First-principles data

According to r2SCAN+rVV10, C18H26Mo4N6O14 (P-1) has a volume of 9.2 Å³/atom.

According to r2SCAN, PuMg2CrH8 (plutonium magnesium chromium hydride) (P-3m1) has a volume of 9.0 Å³/atom.

According to r2SCAN, CsZnRuF6 (cesium zinc ruthenium fluoride) (Imma) has a volume of 16.0 Å³/atom.

At the r2SCAN level, La3RhAg2 intermetallic (Cmmm) shows a volume of 25.8 Å³/atom.

According to r2SCAN, La3Ni2Sn7 intermetallic (Cmmm) has a volume of 24.8 Å³/atom.

At the r2SCAN level, Ti5MnCo6 intermetallic (Cmmm) shows a volume of 13.1 Å³/atom.

At the r2SCAN level, Ca2SnIrO6 (calcium tin iridium oxide) (P2_1/c) shows a volume of 12.0 Å³/atom.

According to r2SCAN, Rh5Pt6Zn (Immm) has a volume of 14.5 Å³/atom.

At the r2SCAN level, NaCa2OsO6 (sodium calcium osmium oxide) (P2_1/c) shows a volume of 12.4 Å³/atom.

According to r2SCAN+rVV10, CsAsCl4 (P21) has a volume of 31.6 Å³/atom.

At the r2SCAN level, Heusler YMgZn2 shows a volume of 19.6 Å³/atom.

At the r2SCAN level, BaPdAu11 intermetallic (C2/m) shows a volume of 19.5 Å³/atom.

At the r2SCAN level, Tl2Cu2PaS4 (thallium copper protactinium sulfide) (C2/m) shows a volume of 22.8 Å³/atom.

At the r2SCAN+rVV10 level, BaAg2SnSb2 (P-3m1) shows a volume of 27.6 Å³/atom.

At the r2SCAN level, ordered Zr2Ga2.5Al0.5 (P4/m) shows a volume of 18.4 Å³/atom.

According to r2SCAN, V3Fe intermetallic (Fm-3m) has a volume of 12.6 Å³/atom.